HfAt₄ in No. 2, Bi incorporated on the Hf sublattice (BiHf), 1 in 6
functional: r2SCAN+D3(BJ)
substitution energy: 2.98 eV

Rh₂PtNi in No. 123, Cu incorporated on the Ni sublattice (CuNi), 1 in 8
functional: DFT (PBEsol)
substitution energy: 0.14 eV

CuPN₂ in No. 122, Cr incorporated on the P sublattice (CrP), 1 in 8
functional: DFT (PBEsol)
net spin moment of the cell: 1 μB
largest spin moment on one atom: 0.999 μB

Ta₂NbVN₄ in No. 25, neutral Nb-on-vanadium antisite (Nb_V), 32-atom cell, from the pure elements
functional: HSE06 hybrid DFT
remark: doubtful: it includes the strain energy of another functional's geometry
formation energy: -0.34 eV

CaAlSi in No. 109
functional: HSE06 hybrid DFT
density of states within about 0.2 eV of the Fermi level: 0.263 states/eV per atom

TiMoAl2 in Imm2, (010) surface, 10.5 Å film
functional: r2SCAN meta-GGA
surface energy: 1.99 J/m²

Y₈Ru in No. 189, neutral interstitial Ru (Ruᵢ), 27-atom cell
functional: HSE06 hybrid DFT
density of states within about 0.4 eV of the Fermi level: 0.902 states/eV per atom

Mg₆InSn in No. 123, Tl incorporated on the In sublattice (TlIn), 1 in 8
functional: r2SCAN+SOC
remark: doubtful: it includes the strain energy of another functional's geometry
substitution energy: 0.17 eV